| Crystal | Symmetry | System | Method | Remark | Result | experiment |
|---|---|---|---|---|---|---|
| kusachiite (Bi₂CuO₄) | - | - | r²SCAN+D3(BJ)-ATM | not the ground state | largest local magnetic moment (spin contribution) 0.634 Bohr magnetons | ordered moment 0.63 μB (for Cu, very low temperature) |
| K3F2Br | Immm | +1.5% uniaxial strain along [100] | SevenNet-0 (machine-learned potential) | - | strain energy 0.443 meV/atom; longitudinal stress in uniaxial tension (+) or compression (−) 0.358 GPa | - |
| Cu₂ZnGeTe₄ | I4̄ | -1% biaxial strain in the (001) plane | DFT-r2SCAN | - | strain energy 1.285 meV/atom; average of the two in-plane principal stresses (tension taken as positive) -0.764 GPa | - |
| Zr₂P₂S | I4/mmm | - | DFT-PBEsol | without LO-TO splitting | highest Γ-point phonon frequency 413 cm^-1 | - |
| GeSiC | P3m1 | -3% uniaxial strain along [0001] | GFN1-xTB (tight binding) | - | volume 15.2 Å³/atom | - |
| Mg₂ZnO₃ | P3m1 | at 12 GPa | PET-OMat-S (machine-learned potential) | - | volume 10.7 Å³/atom | - |
| Hf₂TiSe₄S₂ | C2/m | - | HISS | - | computed band-gap energy 1.16 eV | - |
| Zr₂SnN | R3m | - | DFT-HSE06 | - | computed band-gap energy 0.00 eV | - |
| Ga₃AlP₂As₂ | R3m | +2% biaxial strain in the (11-20) plane | DFT-r2SCAN | - | a 3.984 Å; unit-cell edge length c 39.31 Å; calculated density 4.191 g/cm^3; nearest-neighbor distance averaged over all atoms 2.416 Å; minimum distance from Al to its nearest neighbors 2.404 Å; maximum first-shell Al–neighbour separation r_max 2.458 Å | - |
| Mg₇ZnSn₄ | P4̄3m | - | PBEsol+D3(BJ) | - | lowest Γ-point phonon frequency excluding acoustic modes (imaginary reported as negative) 40.50 cm^-1 | - |
| RbCaSbI6 | P312 | - | RS-DDH | - | computed band-gap energy 3.96 eV | - |
| Ga3Al2As5 | Imm2 | - | DFT-PBEsol | - | computed direct band gap 0.968 eV | Al0.40Ga0.60As (alloy, F-43m): band gap 1.92 eV (film, 296 K, band-edge photoluminescence peak energy, composition by AES) |
| Ti₂MoGe₂Si₄ | C222 | - | PBEsol+DMFT | - | computed band-gap energy 0.00 eV | - |
| AuGeAs₂ | C2/m | at 10 GPa | PET-OMAD-S (machine-learned potential) | - | lowest Γ-point phonon frequency excluding acoustic modes (imaginary reported as negative) 54.23 cm^-1 | - |
| FrZnI₃ | P6₃/mmc | - | PET-MAD-S 1.6+D3(BJ) (machine-learned potential) | - | C44 4.48 GPa; Γ-point frequency of the computational cell's topmost phonon branch 168.7 cm^-1; ν (Hill average) 0.292 | - |
| Mg₃Zn₃S₂Se₂Te₂ | C2 | - | mBEEF | doubtful: it includes the strain energy of another functional's geometry | formation energy per atom -1.02 eV atom⁻¹ | - |